{"formula": "In5GaN3PAs2", "sg": "Cm", "xc": "PET-OMAD-S (machine-learned potential)", "V/N [Å3/atom]": 20.1}
{"formula": "naquite (iron monosilicide)", "case": "In dopant on a Fe site (In(Fe)), 1 of 16 replaced", "xc": "rVV10", "remark": "doubtful: the moment doesn't fit the electron count, so bands are partly filled on this k-mesh", "total spin moment ms of the cell [μ_B]": 1.415, "largest on-site spin moment [μ_B]": 0.284}
{"formula": "Ag6ZnSn2", "sg": "Immm", "case": "(110) surface, 8.5 Å thick", "xc": "PET-OMat-S (machine-learned potential)", "surface energy [J/m²]": 0.36}
{"formula": "Be2HgZnS4", "sg": "Cm", "case": "neutral Zn-on-Be antisite (site 1 of 2), 32-atom cell", "xc": "DFT-PBEsol", "theoretical largest gap near EF [eV]": 1.682, "theoretical energy gap between occupied and unoccupied states [eV]": 1.682}
{"formula": "MgIrGe", "sg": "P4/nmm", "case": "(100) surface, 6.1 Å thick", "xc": "BLYP", "remark": "doubtful: it includes the strain energy of another functional's geometry", "surface energy [J/m²]": 0.84}
{"formula": "IrO2 (iridium dioxide)", "sg": "P4_2/mnm", "xc": "r²SCAN+rVV10", "electronic density of states near the Fermi level (within about 0.4 eV) [states/eV per atom]": 0.463}
{"formula": "Ti2Mo3", "sg": "R-3m", "case": "(11-20) surface, 8.8 Å thick", "xc": "EAM (force field)", "surface energy [J/m²]": 1.81}
{"formula": "CoNi5Ge2", "sg": "Pbam", "case": "Zn substituting for Ge, 1 in 8", "xc": "DFT-PBEsol", "electronic density of states near the Fermi level (within about 0.4 eV) [states/eV per atom]": 0.914, "spin polarisation near the Fermi level [%]": -32.74, "total spin moment ms of the cell [μ_B]": 6.667, "largest on-site spin moment [μ_B]": 0.948}
{"formula": "Ti3GeN", "sg": "Cmcm", "case": "neutral Ge-on-Ti antisite (15-fold site), 30-atom cell", "xc": "r²SCAN+rVV10", "electronic density of states near the Fermi level (within about 0.4 eV) [states/eV per atom]": 0.535}
{"formula": "NbRu5Al4", "sg": "P4/mmm", "case": "(101) surface, 8.9 Å thick", "xc": "r²SCAN+D3(BJ)-ATM", "E_vac − EF [eV]": 4.02}
{"formula": "Ba4Au3Al", "sg": "Pmm2", "case": "neutral Al vacancy defect (v(Al)), pure-element reservoirs, 32-atom supercell", "xc": "DFT-r2SCAN", "ΔEf [eV]": 0.28}
{"formula": "Co5Ni", "sg": "P-62m", "xc": "PBEsol+DMFT", "maximum long-time d-shell magnetic moment in the paramagnetic phase [μ_B]": 0.759, "max. instantaneous d moment [μ_B]": 1.606}